Within PBEsol, a two-dimensional crystal of ReSTe is found to have an average distance from each atom to its closest neighbor of 2.497 Å, a separation of the outermost nuclei along the surface normal of 3.550 Å, an a of 3.196 Å and a mean bond length between the Re site and its 6 nearest neighbours of 2.571 Å. Bi₂FeAlO₆ in R3 (biaxial ε_∥ = +2.4%, (112̄0) plane) was studied in MACE-MPA-0 (machine-learned potential), where its atomic volume equals 12.8 Å^3/atom. Within PBE, SnGe₅Se₂Te₄ in Cm (+2% uniaxial strain parallel to [001]) is found to have an a of 14.00 Å, a lattice constant b of 4.187 Å, a c of 12.33 Å, a density ρ of 5.708 g/cm3, an average distance from each atom to its closest neighbor of 2.760 Å and a minimum first-shell distance around Sn of 2.846 Å. Within PBEsol, PbGa₂H₂ in P3̄m1 (remark: doubtful) is found to have an average distance from each atom to its closest neighbor of 1.869 Å.